According to r²SCAN, an In atom (neighbours O at 2.16, 2.21, 2.30, 2.30 and 2.46 Å; nearest metal Zn at 3.11 Å; 2.21 Å from the defect) with the most spin in its sphere at an O vacancy (charge +1; the missing O was bonded to 1 In and 2 Zn; nearest metals Zn at 2.1 Å, Zn at 2.2 Å, In at 2.2 Å, Zn at 3.5 Å and In at 5.0 Å) in a-InGaZnO4 at a low density of 5.24 g/cm³ (remark: a learned potential made the glass; this form is never the stable one in HSE06) has a N_s↑ − N_s↓ in the atom's PAW sphere of 0.125 electrons, a p-orbital spin population in the atom's PAW sphere of 0.056 electrons and an on-site d spin population (PAW sphere) of 0.004 electrons.